First-principles data

| formula | space group | system | method | remark | result |
|---|---|---|---|---|---|
| SrMgZnF6 | P-31c | F vacancy | hybrid DFT (HSE06) | further charges may be stable | transition level above valence band (+1/-1) 5.92 eV; transition level below conduction band (+1/-1) 1.94 eV |
| BaAgP3O9 | P212121 | Tb on Ag's site | hybrid DFT (HSE06) | further charges may be stable; 4f levels left out | transition level above valence band (+2/+1) 4.48 eV; transition level below conduction band (+2/+1) 0.65 eV |
| zinc-blende GaSb | No. 216 | Si substituting for Ga | hybrid DFT (HSE06) | further charges may be stable | transition level above valence band (+1/0) 0.87 eV; transition level below conduction band (+1/0) 0.00 eV |
| bixbyite In2O3 | - | Be substituting for In, Wyckoff 24d, x = 0.28, y = 0, z = 0.25 | r2SCAN with HSE06 band edges | - | transition level above valence band (0/-1) 1.37 eV; transition level below conduction band (0/-1) 1.23 eV |
| HfZrO4 | Pc | vacancy of Hf next to a vacancy of O, an ordered alloy | PBE0 | v_Hf–v_O(-4) may not be converged; v_Hf–v_O(-6) may not be converged | transition level above valence band (-4/-6) 5.93 eV |
| wurtzite BeO | No. 186 | F substituting for O complexed with a H interstitial | hybrid DFT (HSE06) | - | transition level above valence band (+2/0) 4.35 eV; transition level below conduction band (+2/0) 5.23 eV; transition level above valence band (0/-2) 8.53 eV; transition level below conduction band (0/-2) 1.05 eV |
| SrCaZnP2 | Cmc21 | P vacancy, site 4a at 0 0.42 0.8 | hybrid DFT (HSE06) | further charges may be stable | transition level above valence band (+2/+1) 0.22 eV; transition level below conduction band (+2/+1) 0.79 eV |
| N3WY | No. 15 | W on the N site, 8f lattice site located at 0.13, 0.24, 0.15 | r2SCAN with HSE06 band edges | further charges may be stable | transition level above valence band (+2/+1) 1.86 eV; transition level below conduction band (+2/+1) 1.52 eV; transition level above valence band (+1/-1) 2.82 eV; transition level below conduction band (+1/-1) 0.56 eV; transition level above valence band (-1/-2) 3.05 eV; transition level below conduction band (-1/-2) 0.32 eV |
| AgCd2InS4 | No. 121 | Ag monovacancy | DD-RSH-CAM | further charges may be stable | transition level above valence band (+1/-1) 0.53 eV; transition level below conduction band (+1/-1) 1.77 eV |
| Cd3SeS2 | Fdd2 | Se on Cd's site, site 16b at 0.01 0.08 0.5 | r2SCAN+rVV10 with HSE06 band edges | - | transition level above valence band (-1/-2) 1.88 eV; transition level below conduction band (-1/-2) 0.01 eV |
| cassiterite (O2Sn) | - | La substituting for Sn | hybrid DFT (HSE06) | further charges may be stable | transition level above valence band (+1/0) 0.32 eV; transition level below conduction band (+1/0) 2.52 eV; transition level above valence band (0/-1) 0.62 eV; transition level below conduction band (0/-1) 2.22 eV |
| dolomite-type B2MgO6Sn | - | Si substituting for B | DD-RSH-CAM | - | transition level above valence band (+1/0) 6.03 eV; transition level below conduction band (+1/0) 1.82 eV; transition level above valence band (0/-1) 6.76 eV; transition level below conduction band (0/-1) 1.10 eV |
| Sr3ZnPtO6 | R-3c | Pt on Zn's site | r2SCAN with HSE06 band edges | - | transition level above valence band (-1/-2) 3.68 eV; transition level below conduction band (-1/-2) 0.72 eV |
| chalcopyrite AlAs2Ga | No. 122 | O substituting for As | r2SCAN with HSE06 band edges | - | transition level above valence band (+1/-1) 1.10 eV; transition level below conduction band (+1/-1) 0.97 eV; transition level above valence band (-1/-2) 1.98 eV; transition level below conduction band (-1/-2) 0.10 eV |
| OSeTh | No. 129 | N substituting for O | r2SCAN with HSE06 band edges | - | transition level above valence band (0/-1) 0.01 eV; transition level below conduction band (0/-1) 1.60 eV |
| 1T-HfS2 | - | native S interstitial | hybrid DFT (HSE06) | - | transition level above valence band (+2/0) 0.41 eV; transition level below conduction band (+2/0) 1.45 eV |